Calculations on a single B atom inserted into amorphous Ti60Ni40 (mean across simulation boxes, uncorrected for zero-point motion) with RPBE on rescaled r2SCAN geometries (remark: not checked against measurements; the chain of hops may not join up in DFT; a learned potential made the glass) yield an effective permeation barrier per atom, relative to α-rhombohedral B of 0.35 eV.
Calculations on an extra O atom in amorphous Hf41Si11N48 (in one cell, at the highest saddle of the easiest endless path, with nearby atoms Si 1.61, Hf 2.38, Hf 2.43, Hf 2.52 Å away, without zero-point energy) with PBEsol on rescaled r2SCAN geometries (remark: not checked against measurements; an unconverged hop may be higher; for H in metallic glasses such barriers are mostly above the measured ones; a learned potential made the glass) yield a permeation activation energy EP per atom relative to O2 gas in its triplet state of -2.39 eV and a diffusion activation energy of 1.77 eV.